Simulation summary

Calculations on α-tin monoxide in P4/nmm with r²SCAN0 yield a magnetization M of 0.00 μB/atom.